Task: estimate the PBEsol on HSE06 geometries result for a Ni substitutional on B in c-boron nitride (charge -1, spin 1, about Cs symmetry, nucleus: Ni with 4 N at 1.81 to 1.82 Å, part of the defect and with the most spin) (remark: not checked against measurements).
Answer: CQ(⁶¹Ni) -61.4 MHz

Task: estimate the PBEsol on HSE06 geometries result for a Ni substitutional on Zr in monoclinic zirconium oxide (charge -1, spin 1/2, about C1 symmetry, nucleus: Ni with 6 O at 1.86 to 2.19 Å, part of the defect and with the most spin) (remark: not checked against measurements).
Answer: CQ(⁶¹Ni) -32.5 MHz